| Formula | Space group | System | Theory | Remark | Result |
|---|---|---|---|---|---|
| pyroxene-type BiGaO3 | - | - | r2SCAN | - | wavenumber shift per unit pressure of the highest-lying mode 4.7 cm-1/GPa; mode Grüneisen parameter of the highest-frequency phonon 0.57; smallest Gruneisen parameter of phonon modes at 50 cm-1 and above -3.6; volumetric elastic modulus 89 GPa |
| yttrium diselenide | P21/c | electron carriers | r2SCAN+SOC | The undoped crystal's own electrons and holes change the coefficient by 10 μV/K or more up to 10¹⁸ per cm³ at 300 K, up to 10¹⁹ at 600 K and up to 10²⁰ at 900 K, and the second set's often at heavier doping and lower temperature too. Those values, of which some even have their sign reversed, hang on the gap, and on giving electrons and holes the same relaxation time. r2SCAN usually makes a gap too narrow. HSE06 gives these bands a gap of 0.54 eV | Seebeck coefficient at 600 K and a carrier concentration of 1e+18 cm⁻³ 183 μV K⁻¹; Seebeck coefficient at 600 K and a carrier concentration of 1e+19 cm⁻³ -123 μV K⁻¹; Seebeck coefficient at 600 K and a carrier concentration of 1e+20 cm⁻³ -97 μV K⁻¹ |
| AgAsO5Sn | C2/c | As 3d5/2 core electrons | HSE06 | - | core-electron binding energy (CEBE) measured from the VB top 42.92 eV |
| Cu2HgSe4Si | I-42m | - | r2SCAN | without LO-TO splitting | maximum zone-center phonon frequency (no LO-TO splitting) 404 cm⁻¹ |
| H3O8PRb2Se | Pc | - | r2SCAN | - | high-frequency edge of the phonon DOS 2778 cm⁻¹; highest long-wavelength LO phonon frequency ωLO 2778 cm⁻¹; average phonon frequency ⟨ω⟩ 624 cm⁻¹; Debye temperature θD from the average phonon frequency 1197 K; largest phonon band gap 1069 cm⁻¹; phonon zero-point energy EZP 116.1 meV per atom |
| CaGe4O9 | C2 | at 300 K | r2SCAN | - | lattice contribution to the thermal conductivity along a within one grain of size 100 nm 3.1 W/(m K); b-axis κph within one 100 nm crystallite 2.2 W/(m K); intragranular κ_lat along the c axis (grain size 100 nm) 5.7 W/(m K) |
| Ba2F2Te | I4/mmm | T/K = 300 | r2SCAN+rVV10 | - | median phonon MFP for thermal transport 20 nm; median group velocity of heat-carrying phonons 1.8 km/s; median τ of heat-carrying phonons 11 ps |
| C16H20CoO10 | P-1 | - | r2SCAN+rVV10 and HSE06 | - | max. polar LO freq. 3581 cm⁻¹ |
| Ag2CdS4Si | Pmn21 | S 2p core electrons, reference: 2H-TaS2, in space group 194 | r2SCAN | - | core-electron binding energy (CEBE) measured from the VB top 161.60 eV; XPS binding energy shift 0.79 eV; initial-state contribution to the binding energy shift 0.10 eV; screening correction to the initial-state core-level shift 0.69 eV |
| calcium scandate | Fd-3m | - | r2SCAN | - | √⟨u²⟩ per Cartesian component for Ca at 298 K 0.076 angstrom; √⟨u²⟩ per Cartesian component for Sc at 298 K 0.069 angstrom; √⟨u²⟩ per Cartesian component for O at 298 K 0.077 angstrom |
| Al4O11Y4 | P1 | - | r2SCAN | signs depend on the cell's orientation | d11 -1.0 pC/N; d12 1.7 pC/N; d13 -0.1 pC/N; d14 -1.5 pC/N; d15 1.5 pC/N; d16 -0.5 pC/N |
| MgHg2CdTe4 | I-42m | - | r2SCAN+rVV10 | - | heat capacity per unit mass at constant volume and 298 K 0.185 J/g·K |
| BaFSbSe2 | P-1 | T/K = 300 | r2SCAN+rVV10 | - | upper cut-off frequency enclosing 50% of the integrated spectral thermal conductivity κ(ω) for 100 nm grains 40 cm⁻¹; upper cut-off frequency enclosing 90% of the integrated spectral thermal conductivity κ(ω) for 100 nm grains 198 cm⁻¹ |
| SSe2Zr | P21/m | - | r2SCAN+rVV10 | - | NN Se–Se separation 2.34 angstrom; Zr–S nearest-neighbor distance 2.60 angstrom |
| F6MgW | R-3 | - | r2SCAN+U | without LO-TO splitting | maximum zone-center phonon frequency (no LO-TO splitting) 656 cm⁻¹ |
| N4O8Zr7 | P1 | - | r2SCAN | - | E_hull 15 meV per atom; cohesive energy 7.32 eV per atom; crystal density 5.87 g/cm³ |
| brucite Mg(OH)2 | P-3m1 | electrons | r2SCAN+SOC | - | Seebeck coefficient at 900 K and a carrier concentration of 1e+18 cm⁻³ -536 μV K⁻¹; Seebeck coefficient at 900 K and a carrier concentration of 1e+19 cm⁻³ -339 μV K⁻¹; Seebeck coefficient at 900 K and a carrier concentration of 1e+20 cm⁻³ -157 μV K⁻¹ |
| rubidium disulfide | Immm | - | r2SCAN+rVV10 | - | averaged Rb self-IFC 34 N/m; averaged S self-IFC 99 N/m |
| BABF | P63/m | - | r2SCAN | - | high-frequency edge of the phonon DOS 1383 cm⁻¹; highest long-wavelength LO phonon frequency ωLO 1383 cm⁻¹; average phonon frequency ⟨ω⟩ 453 cm⁻¹; Debye temperature θD from the average phonon frequency 869 K; largest phonon band gap 270 cm⁻¹; phonon zero-point energy EZP 84.2 meV per atom |
| As4Sr5 | Cmce | hole carriers | HSE06+SOC | - | Seebeck coefficient at 900 K and a carrier concentration of 1e+18 cm⁻³ 380 μV K⁻¹; Seebeck coefficient at 900 K and a carrier concentration of 1e+19 cm⁻³ 431 μV K⁻¹; Seebeck coefficient at 900 K and a carrier concentration of 1e+20 cm⁻³ 238 μV K⁻¹; Seebeck coefficient at 900 K and a carrier concentration of 1e+21 cm⁻³ 62 μV K⁻¹ |
| Bi2O4Sr | R-3m | electron carriers | HSE06+SOC | - | Seebeck coefficient at 600 K and a carrier concentration of 1e+18 cm⁻³ -763 μV K⁻¹; Seebeck coefficient at 600 K and a carrier concentration of 1e+19 cm⁻³ -565 μV K⁻¹; Seebeck coefficient at 600 K and a carrier concentration of 1e+20 cm⁻³ -366 μV K⁻¹; Seebeck coefficient at 600 K and a carrier concentration of 1e+21 cm⁻³ -168 μV K⁻¹ |
| Sr2Cu2ZrSe5 | C2/m | - | r2SCAN | - | E_hull 7 meV per atom; cohesive energy 4.45 eV per atom; crystal density 5.58 g/cm³ |
| CuAuSe2S2 | P21/m | at 600 K | r2SCAN | - | median velocity of phonons carrying heat along the worst-conducting direction 1.3 km/s; median relaxation time τ of the heat carriers in the most thermally resistive direction 21 ps |
| As2BaP | C2/m | T/K = 600 | r2SCAN+rVV10 | - | lattice contribution to the thermal conductivity along a within one grain of size 100 nm 0.94 W/(m K); b-axis κph within one 100 nm crystallite 0.89 W/(m K); intragranular κ_lat along the c axis (grain size 100 nm) 1.1 W/(m K) |
| CoPtO2 | R-3m | - | r2SCAN | - | highest phonon energy ħω_max 93 meV |
| Al5C3N | P63mc | - | r2SCAN+SOC | The undoped crystal's own electrons and holes change the coefficient by 10 μV/K or more up to 10¹⁸ per cm³ at 900 K, and the second set's often at heavier doping and lower temperature too. Those values hang on the gap, and on giving electrons and holes the same relaxation time. r2SCAN usually makes a gap too narrow. HSE06 gives these bands a gap of 1.62 eV | intrinsic electron or hole concentration at 600 K 2.7e+15 per cm³; intrinsic electron or hole concentration at 900 K 1.9e+17 per cm³ |
| B2Fe5Si | I4/mcm | - | r2SCAN | - | wavenumber shift per unit pressure of the highest-lying mode 2.4 cm-1/GPa; mode Grüneisen parameter of the highest-frequency phonon 0.77; smallest Gruneisen parameter of phonon modes at 50 cm-1 and above 0.77; volumetric elastic modulus 205 GPa |
| half-Heusler TiPdSn | F-43m | at 600 K | r2SCAN | - | wavenumber below which vibrational modes carry 50% of the heat current 59 cm⁻¹; wavenumber below which vibrational modes carry 90% of the heat current 117 cm⁻¹ |
| As4Hf2Ni2Rh2Ti | Pm | T/K = 600 | r2SCAN | metallic, and in good metals electrons carry most of the heat; the lattice part leaves out scattering by electrons, so may be too high | lattice contribution to the thermal conductivity along a within one grain of size 100 nm 1.2 W/(m K); b-axis κph within one 100 nm crystallite 1.8 W/(m K); intragranular κ_lat along the c axis (grain size 100 nm) 1.6 W/(m K) |
| Cu2InO4 | I41/a | - | r2SCAN | - | √⟨u²⟩ per Cartesian component for Cu at 298 K 0.065 angstrom; √⟨u²⟩ per Cartesian component for In at 298 K 0.069 angstrom; √⟨u²⟩ per Cartesian component for O at 298 K 0.075 angstrom |
| tantalum nickel sulfide | Cmcm | - | HSE06+SOC | - | intrinsic electron or hole concentration at 300 K 8.3e+15 per cm³; intrinsic electron or hole concentration at 600 K 2e+18 per cm³; intrinsic electron or hole concentration at 900 K 1.5e+19 per cm³ |
| InNbO3 | R-3 | - | HSE06 | - | high-frequency dielectric constant 5.27; index of refraction (n) 2.30; Δn 0.151; reflectance in the transparent region below the gap 0.155; optical polarizability 12.4 Å³ per formula unit |